| crystal | symmetry | case | lab value | method | result |
|---|---|---|---|---|---|
| TaNb11Si11B | P1 | (110) surface | - | r²SCAN | surface energy per unit area 1.63 J m-2 |
| GeS2 (germanium disulfide) | #14 | - | GeS2 (phase not stated): band gap = 3.4 eV | HSE | computed electronic band gap 3.52 eV |
| Y2(CN2)3 (yttrium carbodiimide) | #167 | - | - | HSE | computed electronic band gap 5.25 eV |
| magnesium gallium aluminum oxide MgGaAlO4 | #91 | - | - | r²SCAN | average volume per atom 9.6 A^3/atom |
| strontium nickel oxide Sr14Ni7O27 | #150 | neutral O vacancy (V_O) | - | r²SCAN | M_tot(with vacancy) − M_tot(pristine) 2 μB |
| tungsten cobalt silicide WCoSi | #40 | slab: large | - | r²SCAN | adsorption energy E_ads of H at the r2SCAN level -0.89 eV; adsorption energy E_ads of N at the r2SCAN level -1.81 eV; E_ads(H) − E_ads(N) (r2SCAN) 0.92 eV |
| gadolinium iridium telluride Gd3IrTe2 | #139 | - | - | r2SCAN+rVV10 | E_form -1.28 eV atom⁻¹ |
| CsSc12As6Te9 | #189 | - | - | r2SCAN+rVV10 | ρ 4.74 g/cm3; decomposition energy ΔEd (compound minus competing phases) 65 meV atom⁻¹; cohesive energy per atom 4.78 eV atom⁻¹; DOS at the Fermi level 0.15 per eV per atom |
| LaCuAsO | #129 | He interstitial (He_i) | - | r²SCAN | M_tot(host cell + one He atom) − M_tot(host cell) 0.00 μB |
| Mn2SiB2 | Cmmm | - | - | r²SCAN | ρ 5.83 g/cm3; decomposition energy ΔEd (compound minus competing phases) 77 meV atom⁻¹; cohesive energy per atom 5.00 eV atom⁻¹; DOS at the Fermi level 0.17 per eV per atom |
| MnIn23As8Se23Br | Cm | - | - | r2SCAN+rVV10 | bulk elastic modulus 33 GPa |
| monoclinic barium bismuthate | #12 | - | bulk modulus = 157 GPa (high-pressure X-ray diffraction) | r²SCAN | bulk elastic modulus 119 GPa |